compound, theory, remark, result
rhombohedral Y6WO12(10-11) covered by delafossite PtCoO2(0001), r²SCAN+rVV10 with HSE06 band edges, this method failed a lab check: a barrier's change between two metals on one substrate, Schottky barrier to the conduction band 1.17 eV; Schottky barrier to the valence band 3.25 eV
"rhombohedral CsICl2(0001) covered by cubic Nb3Ge(111), lattice match 2", r²SCAN+rVV10 with HSE06 band edges, this method failed a lab check: a barrier's change between two metals on one substrate, Schottky barrier to the conduction band 1.97 eV; Schottky barrier to the valence band 1.24 eV
Ir(111) on TiO2(101) (anatase structure), r²SCAN+rVV10 with HSE06 band edges, -, Schottky barrier to the conduction band 0.477 eV
Pd2Ge in contact with AlGaAs2(110), r²SCAN with HSE06 band edges, this method failed a lab check: a barrier's change between two contacts on one III–V crystal; this method failed a lab check: a barrier's change between two nitrides or other such compounds on Si or Ge, Schottky barrier to the conduction band 0.934 eV; Schottky barrier to the valence band 0.805 eV
1L-antimonene supported on Ti(10-11), r²SCAN+rVV10 with HSE06 band edges, "the sheet didn't stay whole; this method failed a lab check: a barrier's change between two contacts, against spectra", Schottky barrier to the conduction band 1.04 eV; Schottky barrier to the valence band 0.425 eV
β-YF3-type YF3(010) with a TiN(001) overlayer, r²SCAN+rVV10 with HSE06 band edges, -, Schottky barrier to the conduction band 2.24 eV
1L-PtTe2 supported on Nb(100), r²SCAN+rVV10 with HSE06 band edges, "the sheet didn't stay whole; this method failed a lab check: a barrier's change between two contacts, against spectra", Schottky barrier to the conduction band 1.45 eV; Schottky barrier to the valence band -0.797 eV
P-6m2 MoP(10-10) on R-3m CuRhO2(10-14), r²SCAN+rVV10 with HSE06 band edges, this method failed a lab check: a barrier's change between two metals on one substrate, Schottky barrier to the conduction band 1.30 eV; Schottky barrier to the valence band 0.992 eV
Nb5Si3 in contact with Si(001), r²SCAN with HSE06 band edges, -, Schottky barrier to the conduction band 0.421 eV; Schottky barrier to the valence band 0.698 eV
hexagonal InGaO3(0001) covered by cubic CoSi2(111), r²SCAN+rVV10 with HSE06 band edges, this method failed a lab check: a barrier's change between two metals on one substrate, Schottky barrier to the conduction band -0.439 eV; Schottky barrier to the valence band 3.74 eV
fluorite-type SrF2(111) with an Ag(111) overlayer, r²SCAN+rVV10 with HSE06 band edges, -, Schottky barrier to the conduction band 3.48 eV
TiGe2 in contact with In2AsP(001), r²SCAN with HSE06 band edges, this method failed a lab check: a barrier's change between two contacts on one III–V crystal; this method failed a lab check: a barrier's change between two nitrides or other such compounds on Si or Ge, Schottky barrier to the conduction band 0.00374 eV; Schottky barrier to the valence band 0.747 eV
MoSi2-type OsAl2(001) covered by fcc Ag(100), r²SCAN+rVV10 with HSE06 band edges, this method failed a lab check: a barrier's change between two metals on one substrate, Schottky barrier to the conduction band 0.319 eV; Schottky barrier to the valence band 0.716 eV
monoclinic Gd3BiO3(100) covered by fcc Al(100), r²SCAN+rVV10 with HSE06 band edges, this method failed a lab check: a barrier's change between two metals on one substrate; 4f levels left out, Schottky barrier to the conduction band 0.854 eV; Schottky barrier to the valence band -0.233 eV
stannite Cu2CdGeTe4(110) covered by fcc Cu(110), r²SCAN+rVV10 with HSE06 band edges, this method failed a lab check: a barrier's change between two metals on one substrate, Schottky barrier to the conduction band 0.222 eV; Schottky barrier to the valence band 0.303 eV
P4/mmm FePt(001) on P-4m2 InGaP2(112) [zincblende (110)], r²SCAN+rVV10 with HSE06 band edges, this method failed a lab check: a barrier's change between two metals on one substrate, Schottky barrier to the conduction band 0.817 eV; Schottky barrier to the valence band 0.964 eV